Simulation summary

The (110) face of Cs₂TeSe₄ (C2/m) was studied in r2SCAN+rVV10, where its E_surf equals 0.24 J m⁻².